Computed values

Compound	System	Theory	Remark	Result
Si(111), with one H on each top Si atom	etch step (*Si)SiH3 + HCl(g) → *SiH + SiH3Cl(g) (HCl breaking the last Si-Si back bond), 1.15 nm² cell	ωB97M-V//r2SCAN+rVV10	not checked against measurements	initial-state adsorption energy E_ads (negative values indicate binding) -0.14 eV; reaction energy at infinite separation of both reactants and products -0.62 eV; reaction energy to the adsorbed products, referenced to the separated reactants, excluding desorption -0.83 eV; desorption energy of the gaseous reaction product 0.21 eV
gas-phase dissociative electron attachment e⁻ + Nb(vinyl)Cl4 → Nb(vinyl)Cl3 + Cl⁻	-	ωB97M-V//ωB97X-D3(BJ)	not checked against measurements	thermodynamic threshold energy at 0 K -0.60 eV
Ru(0001)-(2×2) with 0.25 ML of O in hcp sites	Si atom (in Cl2Si; bonded to 2 Cl, and to O and Ru of the surface) of reacted SiCl4 (split into Cl2Si (on O and Ru) and 2 × Cl (on Ru)), coverage 0.99 per nm²	r2SCAN ΔSCF on r2SCAN+rVV10 geometries	not checked against measurements; other products may be lower	Si 2p3/2 BE shift from Si with 4 bonded Cl neighbors in SiCl₄ vapor (WF of the adsorbate-free surface added) -4.19 eV; Si 2p3/2 binding-energy shift excluding final-state relaxation, with the pre-adsorption surface work function added (reference: Si bonded to 4 Cl in gas-phase SiCl₄) -1.48 eV; relaxation contribution to the Si 2p3/2 chemical shift relative to Si bonded to 4 Cl in the free SiCl₄ molecule, after addition of the adsorbate-free substrate's work function -2.71 eV
α-cristobalite SiO₂(101) with 4.9 single Si-OH groups per nm²	reaction O-AlMeCl* + H2O + H2O → O-AlCl(OH)* + CH4 + H2O (co-reactant's ligand exchange; following O-H* + AlMe2Cl → O-AlMeCl* + CH4; the grafted Al is bonded to one O and one OH of the surface), 1.63 nm² cell	ωB97M-V//r2SCAN+rVV10 with a CCSD(T) cluster correction	r2SCAN+rVV10 missed its lab check on barriers	activation barrier from the adsorbed state 1.24 eV; ETS − E(separated reactants) -0.34 eV; energy barrier of the reverse surface reaction, from adsorbed products 2.02 eV; Ea,overall incl. desorption (largest energy increase from any state to a later one) 1.69 eV